First-principles data

In3Al2NAs4 [R3m]
functional: DFT (PBEsol)
mean atomic volume: 23.3 Å3/atom

SnSiC2 [P3m1], P substituting for Si (site 1 of 3), 1 in 9
functional: DFT (PBE)
remark: doubtful: the moment doesn't fit the electron count, so bands are partly filled on this k-mesh
total spin magnetic moment of the cell: 0.625 μB
max. atomic spin moment ms: 0.033 μB

WC-type molybdenum mononitride, (11-20) facet, 5.7 Å film
functional: r2SCAN meta-GGA
remark: doubtful: it includes the strain energy of another functional's geometry
surface energy per unit area: 2.02 J/m2

monoclinic silver(I,III) oxide, (001) facet, 10.7 Å film
functional: PBE+D3(BJ)
electron affinity: 5.76 eV